Computed values

compound & space group & method & result \\
\hline
KThF5 & C2/c & r2SCAN & Th quadrupolar coupling constant CQ (absolute value) 1908 MHz; Th NQR frequency ν_NQR (highest line) 515 MHz \\
Cs2CuFeH6 & P-3m1 & r2SCAN & energy above hull (E_hull) 15 meV/atom; cohesive energy per atom 2.55 eV per atom; ρ_calc 4.11 g cm⁻³ \\
Mg2TiGeN4 & Pmn21 & r²SCAN with spin–orbit coupling & r2SCAN band gap with spin-orbit coupling 3.06 eV \\
AuGa2Mg2 & C2/m & r2SCAN & second-order elastic constant C46 7.5 GPa \\
CoTi2V3 & R-3m & r2SCAN & total magnetic moment per atom 0.00 μB per atom \\
potassium lead chloride & P2_1/c & r²SCAN shifted to the HSE06 gap with spin–orbit coupling & threshold energy for direct absorption of 1 per micrometer 4.03 eV; computed absorption onset relative to the band gap 0.10 eV; threshold energy for direct absorption of 10 per micrometer 4.20 eV; direct absorption coefficient at 589 nm 0.00 per μm; ideal solar conversion efficiency of a 0.5 micron thick PV cell without phonon-assisted absorption 0.0 % \\
Cu2Mn2O7 & Fdd2 & r²SCAN+U & mh* (∥ a) 3.4 m_e; b-axis hole effective mass 3.9 m_e; hole effective mass along the c axis 12 m_e \\
Ir2La3Si3 & Cmcm & r2SCAN & interband ε2 at 0.5 eV 63; interband ε2 at 0.75 eV 44; interband ε2 at 1 eV 33; interband ε2 at 1.25 eV 21; interband ε2 at 1.5 eV 17; interband ε2 at 2 eV 16 \\
BrIPa & C2/m & r²SCAN+rVV10 & electron effective mass along b 3.3 m_e; electron effective mass me* at 9° from the (001) normal 7.3 m_e; conduction-band effective mass at 9° from the a axis 41 m_e \\
NbPd6V & P4/mmm & r2SCAN & compression modulus 192 GPa \\
GeMgNiO4 & Imma & r²SCAN+U & volume 10.3 Å³ per atom \\
NbPdW & P4/nmm & r2SCAN & electronic density of states at the Fermi level N(EF) 0.50 per eV per atom \\